Computed values

crystal	symmetry	functional	result
Mg<sub>2</sub>V<sub>2</sub>O<sub>7</sub>	No. 12	PET-MAD-S 1.6+D3(BJ) (machine-learned potential)	shear modulus (VRH average) 42.91 GPa; Hill-averaged Young's modulus 114.1 GPa; Poisson's ratio from the Hill-averaged bulk and shear moduli 0.330; longitudinal wave speed c<sub>L</sub> in a polycrystal 7.147 km s⁻¹; transverse sound velocity v<sub>t</sub> of the polycrystalline aggregate 3.599 km s⁻¹; θ<sub>D</sub> from elastic constants 525.4 K
InGa<sub>6</sub>Sb<sub>7</sub>	No. 119	BEEF-vdW	average volume per atom 31.6 A^3/atom